First-principles data

| compound | system | method | remark | result |
|---|---|---|---|---|
| atomic carbon adsorbed on the Si-terminated (10-12) surface of NbSi2 with 11.7 preadsorbed oxygen atoms per nm² | lateral cell area: 1.53 nm² | rev-vdW-DF2 | this method missed its lab check on clean surfaces; the surface itself rearranges; the layer has a lower arrangement that the search missed; may include a further rebuilding of the surface | formation energy (reference species: CH4(g), H2(g)) 2.11 eV; coverage-induced change in adsorption energy from the clean surface (positive if weaker) 0.35 eV |
| interstitial Si near the interface of SiO2 on Si(001) (model 3) | 0.2 Å into the amorphous SiO2 from interface 1, bonded to 2 O + 2 Si at charge +2, bonded to 1 O + 2 Si at charge 0, Fermi level at the VBM of Si, against Si | HSE06 hybrid DFT | one site in one model; the defect moves or rebonds away from this site; its depth differs with its charge; not checked against measurements | defect formation energy E_f for q = +1 2.20 eV |
| near-interface Ge vacancy in SiO2/Si0.75Ge0.25(110) (Si0.75Ge0.25 pseudomorphic to Si) | 4.6 Å into the Si0.75Ge0.25 from interface 2, at a site bonded to 4 Si, Fermi level at the VBM of Si0.75Ge0.25, against Ge | r2SCAN meta-GGA | one site in one model; a nearby site is lower; a lower state of another sort isn't counted; includes a wider rearrangement of the stack; the carrier is trapped on other atoms nearby; its rebonding leaves an atom further out short of a bond; not checked against measurements | defect formation energy E_f for q = -1 5.18 eV |
| atomic Al adsorbed on Al/Ir-terminated IrAl(110) precovered with 9.8 Al per nm² | lateral cell area: 1.02 nm² | RPBE//rev-vdW-DF2 | the same calculation in rev-vdW-DF2 missed its lab check on clean surfaces; the search may have missed a lower arrangement of the layer | formation energy referenced to solid Al -0.10 eV; coverage-induced change in adsorption energy from the clean surface (positive if weaker) 0.57 eV |
| near-interfacial V_O in an amorphous ZrO2/Al2O3 bilayer, both layers amorphous | at a depth of 0.1 Å in amorphous Al2O3 from interface 1, with 2 Al and 1 Zr nearest neighbors, E_F = E_VBM of a-ZrO2, relative to molecular O2 | HSE06 hybrid DFT | one site in one model; not checked against measurements | defect formation energy E_f for q = +1 2.94 eV; defect formation energy E_f for q = 0 6.42 eV; defect formation energy E_f for q = -1 11.08 eV; defect formation energy E_f for q = -2 16.28 eV |
| one Cl atom replacing one O atom in amorphous In-Ga oxide (In:Ga atomic ratio 1:5) | mean over sites, E_F = E_CBM, vs. ½Cl2 and ½O2 | HSE06 hybrid DFT | a learned potential made the glass; not checked against measurements; some of its traps are shallow in r2SCAN, and may ionise in a larger cell | E^f (q = -1) 3.52 eV |
| O vacancy near the amorphous SiO2/β-Ga2O3(-201) interface | 0.9 Å into the β-Ga2O3 from interface 2, at a site bonded to 3 Ga, Fermi level at the VBM of β-Ga2O3, against O2 molecules | r2SCAN meta-GGA | one site in one model; not converged with the cell's size; not checked against measurements | defect formation energy E_f for q = +2 1.35 eV |
| SiHI2 adsorbed on Si-terminated MnP-type RhSi(011) (axes b < a < c) precovered with 8.2 I per nm² | 1.58 nm² cell | rev-vdW-DF2 | this method missed its lab check on clean surfaces; the layer rearranges into a higher form than its reference, and a lower one may exist | formation energy E_f with respect to gaseous HI, SiH4 and H2 -0.63 eV |
| interstitial O near the interface of SiO2 on Si0.5Ge0.5(001) strained to Si | 1.0 Å into the Si0.5Ge0.5 from interface 2, bonded to 2 Si at charge 0, Fermi level at the VBM of Si0.5Ge0.5, against O2 molecules | HISS | one site in one model; not converged with the cell's size; not checked against measurements | defect formation energy E_f for q = 0 -4.05 eV |
| nitrogen on the oxygen site near the interface of a-HfO2 on a-InGaZn4O7 | 1.9 Å into the amorphous InGaZn4O7 from interface 2, at a site bonded to 1 Ga + 1 In + 2 Zn, Fermi level at the VBM of amorphous InGaZn4O7, against N2 molecules and O2 molecules | r2SCAN meta-GGA | one site in one model; includes a wider rearrangement of the stack; not converged with the cell's size; not checked against measurements | defect formation energy E_f for q = +3 1.65 eV; defect formation energy E_f for q = +2 3.80 eV; defect formation energy E_f for q = +1 4.30 eV; defect formation energy E_f for q = 0 4.16 eV; defect formation energy E_f for q = -1 4.78 eV |
| Zn on Al's site near the interface of amorphous Al2O3 on amorphous InGaZnO4 | 4.9 Å into the amorphous Al2O3 from interface 2, at a site bonded to 5 O, Fermi level at the VBM of amorphous InGaZnO4, against hcp Zn and fcc Al | HSE06 hybrid DFT | one site in one model; a hybrid's energy for a metal is a doubtful reference; not checked against measurements | defect formation energy E_f for q = +1 4.85 eV; defect formation energy E_f for q = 0 5.93 eV; defect formation energy E_f for q = -1 7.15 eV |
| single H atom bound to the Si-terminated tetragonal MoSi2(112) slab already carrying 7.3 O adatoms per nm² | lateral cell area: 1.24 nm² | rev-vdW-DF2 | this method missed its lab check on clean surfaces; the surface itself rearranges; the layer rearranges into a lower form than its reference; may include a further rebuilding of the surface | formation energy referenced to gas-phase H2 0.10 eV; coverage-induced change in adsorption energy from the clean surface (positive if weaker) 0.62 eV |
| Co(PF3) adsorbed on the Co/Si termination of CoSi2(110) | - | rev-vdW-DF2 | this method missed its lab check | formation energy ΔE_f with respect to solid cobalt and gaseous HF, PH3 and H2 -3.84 eV |
| an As vacancy near the interface of HfO2 on In-terminated InAs(001) | 1.9 Å into the InAs from interface 1, the upper cation-terminated (001) face of InAs against HfO2, at a site bonded to 4 In, Fermi level at the VBM of InAs, against grey As | HSE06 hybrid DFT | one site in one model; includes a wider rearrangement of the stack; not converged with the cell's size; not checked against measurements | defect formation energy E_f for q = -1 3.36 eV; defect formation energy E_f for q = -3 5.53 eV |
| adsorbed Mo[(CH3)3CN]2 on the silicon-terminated (110) surface of Mo5Si3 | - | RPBE//rev-vdW-DF2 | the same calculation in rev-vdW-DF2 missed its lab check | formation energy ΔE_f with respect to solid molybdenum and gaseous CH4, NH3 and H2 8.11 eV |
| SiHI2/Si-terminated TaSi2(10-12) with an I precoverage of 6.5 nm⁻² | lateral cell area: 1.53 nm² | optB88-vdW//rev-vdW-DF2 | the same calculation in rev-vdW-DF2 missed its lab check on clean surfaces; the surface itself rearranges; the layer rearranges into a higher form than its reference, and a lower one may exist; the search may have missed a lower arrangement of the layer | formation energy E_f with respect to gaseous HI, SiH4 and H2 -1.01 eV |